With r2SCAN+SOC, we obtain for tungsten incorporated on the zirconium sublattice (W$_{Zr}$) in YSc$_{2}$ZrSb$_{2}$ (space group I4mm, tetragonal) (sublattice concentration 1/5) a DOS within ~0.4 eV of E$_{F}$ of 0.884 states/eV per atom.

With DFT-HSE06, we obtain for Pb$_{2}$SnSe$_{2}$Te (space group P3m1, trigonal) a calculated widest DOS gap near the Fermi level E$_{F}$ of 0.679 eV and a calculated energy separation between the highest filled and lowest empty states of 0.679 eV.

With DFT-PBEsol, we obtain for niobium incorporated on the lithium sublattice (Nb$_{Li}$) in LiNbO3-type LiTaO$_{3}$ (sublattice concentration 1/8) an energy of substitution of 3.24 eV.

With DFT-r2SCAN, we obtain for iodine incorporated on the selenium sublattice (I$_{Se}$) (site 3 of 3) in La$_{6}$GeSe$_{5}$ (space group C2/m, monoclinic) (sublattice concentration 1/15) a DOS within ~0.4 eV of E$_{F}$ of 0.519 states/eV per atom.

Calculations on a neutral Li monovacancy (site 2 of 6) in Li6CuB4O10 (space group P1) (42-atom cell, chemical potentials of the pure elements) with SevenNet-0+D3(BJ) (machine-learned potential) yield a formation energy E$_{f}$ of 2.98 eV.

Calculations on Y$_{2}$Ru$_{3}$PtSi$_{4}$ (space group P$\bar{4}$m2, tetragonal) with DFT-r2SCAN yield a DOS within ~0.4 eV of E$_{F}$ of 0.403 states/eV per atom.

Calculations on a sheet of YInSe3 (space group P3m1) (1 layer) with PET-OMat-S (machine-learned potential) (remark: doubtful: it includes the strain energy of another functional's geometry) yield a formation enthalpy of -1.17 eV/atom.

Calculations on magnesium incorporated on the aluminum sublattice (Mg$_{Al}$) (site 2 of 2) in SrAl$_{2}$Te$_{4}$ (space group P4/nbm, tetragonal) (sublattice concentration 1/8) with LAK (remark: doubtful: it includes the strain energy of another functional's geometry) yield an energy of substitution of 0.44 eV.